formula  space group  case  method  remark  ionization energy [eV]  experiment
Rb2PdO2(010)  Cmc2_1  5.6 Å film  WC  -  0.70  -
SnGe4Si(100)  I-4m2  6.1 Å film, hydrogen-capped  DFT (r2SCAN)  -  4.60  -
SnS2  R-3m  sheet, 2 layers  r2SCAN+D3(BJ)  -  7.08  SnS2 (P-3m1): ionisation energy = 6.54 eV
Sr2Nb2O7  C2/m  (110) surface, 5.6 Å film  r2SCAN+D3(BJ)  -  6.74  -
Al3AsSb2  P63mc  (10-10) surface, 11.0 Å film  rSCAN  -  5.07  -
Cs5CuSb2(11-20)  R-3m  6.3 Å film  DFT (PBEsol)  -  1.62  -
GeBi2S4  R-3m  two-dimensional structure, 1 layer  optB86b-vdW  -  6.20  -
ordered In0.8Al0.2P0.4Sb0.6(010)  Cm  6.5 Å film  HISS  -  5.46  -
NpSe3  P21/m  sheet, 2 layers  HSE06+D3(BJ)  -  5.85  -
ScPS4 (scandium thiophosphate)  -  tin atom occupying a scandium lattice site in a sheet, 1 in 6  DFT-LDA  doubtful  5.81  -
ordered Mg0.25Zn0.75O(010)  P2_1/m  6.0 Å film  hybrid DFT (HSE06)  -  5.84  -
CoCrS2Br2  P2_1/m  two-dimensional structure, 1 layer  rev-vdW-DF2  -  5.93  -